First-principles data

Calculations on an O atom (neighbours Ga at 1.88 Å (which has 4 O), Ga at 2.03 Å (5 O), In at 2.12 Å (5 O); 2.09 Å from the defect) at an O vacancy (charge +2; the missing O was bonded to 1 In, 1 Ga and 2 Zn; nearest metals Ga at 1.9 Å, In at 2.1 Å, Zn at 2.5 Å, Zn at 2.5 Å and In at 3.7 Å) in a-InGaZnO<sub>4</sub> (cooling rate 3 K/ps) with r²SCAN (remark: such values missed their lab check; a learned potential made the glass) yield a quadrupole coupling C_Q of ¹⁷O of 4.46 MHz and a field-gradient asymmetry η of 0.73.